DFT results

1. Zn7P10 in Fdd2, orthorhombic: HSE06 ion-clamped dielectric constant 11.0, refraction index 3.31, double refraction 0.165, normal-incidence reflectance below the band gap 0.287, electronic dipole polarizability 56.1 Å³ per formula unit
2. ZrTi2Pt4Sb4 in I-42m, tetragonal: r2SCAN + spin-orbit coupling (remark: The undoped crystal's own electrons and holes change the coefficient by 10 μV/K or more up to 10¹⁹ per cm³ at 900 K, and the second set's often at heavier doping and lower temperature too. Those values hang on the gap, and on giving electrons and holes the same relaxation time. HSE06 gives these bands a gap of 1.40 eV) S (undoped, τ ∝ 1/DOS, 600 K) -321 μV/K, S (undoped, τ ∝ 1/DOS, 900 K) -203 μV/K
3. Ti4AuInN2 in P-6m2, hexagonal: PBEsol + spin-orbit coupling RMS Fermi speed 0.28 ×10⁶ m/s, logarithmic average phonon frequency ω_log 27 meV, α²F(ω)/ω-weighted RMS phonon energy 37 meV, λ⟨(ħω)²⟩ 470 meV², λ-weighted median phonon energy 31 meV, phonon cutoff energy 75 meV
4. kesterite Cu2ZnGeS4, conduction electrons: r2SCAN + spin-orbit coupling (remark: The undoped crystal's own electrons and holes change the coefficient by 10 μV/K or more up to 10¹⁸ per cm³ at 900 K, and the second set's often at heavier doping and lower temperature too. Those values hang on the gap, and on giving electrons and holes the same relaxation time. r2SCAN usually makes a gap too narrow. HSE06 gives these bands a gap of 1.91 eV) absolute Seebeck coefficient S(T = 300 K) at doping level N = 1e+18 cm⁻³ -298 μV/K, absolute Seebeck coefficient S(T = 300 K) at doping level N = 1e+19 cm⁻³ -146 μV/K, absolute Seebeck coefficient S(T = 300 K) at doping level N = 1e+20 cm⁻³ -88 μV/K, absolute Seebeck coefficient S(T = 300 K) at doping level N = 1e+21 cm⁻³ -30 μV/K
5. RuAsTe in P21/c, monoclinic: HSE06 + spin-orbit coupling ni(900 K) 1.2e+16 cm⁻³
6. Ag2ZnIn2S5 in Cm, monoclinic, p-type transport: HSE06 + spin-orbit coupling absolute Seebeck coefficient S(T = 600 K) at doping level N = 1e+18 cm⁻³ 596 μV/K, absolute Seebeck coefficient S(T = 600 K) at doping level N = 1e+19 cm⁻³ 397 μV/K, absolute Seebeck coefficient S(T = 600 K) at doping level N = 1e+20 cm⁻³ 201 μV/K, absolute Seebeck coefficient S(T = 600 K) at doping level N = 1e+21 cm⁻³ 47 μV/K
7. YBi2InO6 in P21/c, monoclinic, 600 K: r2SCAN phonon frequency at 50% of cumulative κ_lat (grain size 100 nm) 61 cm^-1, phonon frequency at 90% of cumulative κ_lat (grain size 100 nm) 204 cm^-1
8. Zr3Zn3N in Fd-3m, cubic: r2SCAN shortest Zr–N bond length 2.26 Å, smallest zinc–zinc separation d_min 2.59 Å
9. Sr3AgBiO6 in R-3c, rhombohedral: r2SCAN root mean square atomic displacement (O, ∥ c, 298 K) 0.099 Å, √⟨u_⊥c²⟩ of O at 298 K 0.104 Å
10. GeF2 in P212121, orthorhombic: r2SCAN and r2SCAN+rVV10 maximum polar LO phonon wavenumber 595 cm^-1
11. YS2 in C2/m, monoclinic, p-type transport: HSE06 + spin-orbit coupling absolute Seebeck coefficient S(T = 300 K) at doping level N = 1e+18 cm⁻³ 599 μV/K, absolute Seebeck coefficient S(T = 300 K) at doping level N = 1e+19 cm⁻³ 402 μV/K, absolute Seebeck coefficient S(T = 300 K) at doping level N = 1e+20 cm⁻³ 209 μV/K, absolute Seebeck coefficient S(T = 300 K) at doping level N = 1e+21 cm⁻³ 78 μV/K
12. K3Cu3As2 in R-3m, rhombohedral, conduction electrons: r2SCAN + spin-orbit coupling absolute Seebeck coefficient S(T = 900 K) at doping level N = 1e+18 cm⁻³ -685 μV/K, absolute Seebeck coefficient S(T = 900 K) at doping level N = 1e+19 cm⁻³ -487 μV/K, absolute Seebeck coefficient S(T = 900 K) at doping level N = 1e+20 cm⁻³ -293 μV/K, absolute Seebeck coefficient S(T = 900 K) at doping level N = 1e+21 cm⁻³ -121 μV/K